First-principles data

Ti8Ta2Rh (C2/m); r2SCAN meta-GGA; number of electrons outside the atoms per formula unit 0.07
trigonal NiPtIrO6 (P-31c); r2SCAN+U; absolute value of the nuclear quadrupole coupling constant of iridium 145 MHz; highest Ir NQR frequency 72.7 MHz
tetragonal Mg2SiO4 (I-42d); r2SCAN meta-GGA; rate of change of the band gap with pressure 213 meV/GPa; B 50.9 GPa; vs experiment: Mg2SiO4 (forsterite, Pnma): bulk modulus = 128.2 GPa (adiabatic)
LuScO3 (P63/mmc), holes; HSE06 + spin-orbit coupling; largest ratio of power factor to scattering time at 300 K 14 ×10¹⁰ W/(m K² s); largest ratio of power factor to scattering time at 600 K 41 ×10¹⁰ W/(m K² s); largest ratio of power factor to scattering time at 900 K 60 ×10¹⁰ W/(m K² s)
rhombohedral Rb6PuO6 (R-3); r2SCAN meta-GGA; magnitude of the Pu spin magnetic moment with spin-orbit coupling 0.00 μB; total spin magnetic moment with spin-orbit coupling 0.00 μB per formula unit
trigonal Ba6PdAu (P-31c); r2SCAN meta-GGA; absolute value of the nuclear quadrupole coupling constant of palladium 7.82 MHz; highest Pd NQR frequency 2.35 MHz; EFG tensor eigenvalue Vzz for Au 1.90 ×10²¹ V/m²; quadrupole asymmetry parameter for gold 0.00; absolute value of the nuclear quadrupole coupling constant of gold 25.1 MHz; highest Au NQR frequency 12.6 MHz
orthorhombic Sr2ScGaSe5 (Cmc21); r2SCAN+rVV10; rms atomic displacement of strontium per Cartesian direction at 0 K 0.045 angstrom; rms atomic displacement of scandium per Cartesian direction at 0 K 0.048 angstrom; rms atomic displacement of gallium per Cartesian direction at 0 K 0.044 angstrom; rms atomic displacement of selenium per Cartesian direction at 0 K 0.043 angstrom
tetragonal WMn2Pt9 (P4/mmm); r2SCAN + spin-orbit coupling; orbital moment per Mn atom (M ∥ c) 0.026 μB; μ_orb of Mn (spins ∥ [110]) 0.029 μB
Cu3GeO2(PO4)2 (P21/m), at 300 K; r2SCAN meta-GGA; percent of heat-carrying phonon scattering due to four-phonon processes 15; percentage of κ_lat carried by phonon coherences 16
monoclinic LaVOSe2 (C2/m); r2SCAN meta-GGA; average net Bader charge per La atom 2.00 e; average net Bader charge per V atom 1.51 e; average net Bader charge per O atom -1.33 e; average net Bader charge per Se atom -1.09 e
Ba2MgMoO6 (Fm-3m), Mo vacancy; r2SCAN with HSE06 band edges; 0–0 transition energy for electron capture starting from charge state +2 1.83 eV; E_rel (e⁻ capture at q = +2) 0.97 eV; average phonon energy ⟨ħω⟩ for electron trapping at a defect of charge +2 64 meV; lower bound on the Huang–Rhys factor S for electron capture in charge state +2 15.2; classical electron capture barrier ΔEb (initial charge +2) 0.19 eV; luminescence peak if a centre of charge +2 captures an electron radiatively 0.86 eV
BaPd2S4 (P21/m), holes; HSE06 + spin-orbit coupling; Seebeck coefficient (1e+18 cm⁻³ doping, 900 K) 772 μV K⁻¹; Seebeck coefficient (1e+19 cm⁻³ doping, 900 K) 574 μV K⁻¹; Seebeck coefficient (1e+20 cm⁻³ doping, 900 K) 375 μV K⁻¹; Seebeck coefficient (1e+21 cm⁻³ doping, 900 K) 181 μV K⁻¹
Y2AuAl3 (Cm); r2SCAN meta-GGA; EFG tensor eigenvalue Vzz for Au 12.7 ×10²¹ V/m²; quadrupole asymmetry parameter for gold 0.84; absolute value of the nuclear quadrupole coupling constant of gold 168 MHz; highest Au NQR frequency 93.2 MHz
monoclinic Pb2Ti3O8 (C2/m), substitutional Al on the Ti site, 2a site (0, 0, 0), most favorable growth conditions for the defect; r2SCAN+rVV10 with HSE06 band edges; defect formation energy E^f for a mid-gap Fermi level 0.00 eV
rhombohedral LaAlO3, pair made of H at an interstitial site and substitutional Ca on the La site; HSE06 hybrid DFT; (1+/0) defect level above the top of the valence band 0.18 eV; (1+/0) defect level below the bottom of the conduction band 5.29 eV; (0/2−) defect level above the top of the valence band 4.57 eV; (0/2−) defect level below the bottom of the conduction band 0.89 eV
La2Pd4GaSb3 (P-4m2); r2SCAN meta-GGA; elastic stiffness C44 24.1 GPa